Computed values

Task: estimate the GGA-PBEsol result for Ta<sub>2</sub>SnMnO<sub>8</sub> (C2/m, no. 12) (spins alternating (001) planes).
Answer: highest spin moment of any atom 4.413 μ_B and energy relative to the FM-initialized state -1.80 meV per Mn atom

Q: What does GGA-PBE give for NiCo<sub>2</sub>Mn (P4mm, no. 99) (remark: doubtful)?
A: The net magnetization is 1.25 Bohr magnetons per atom.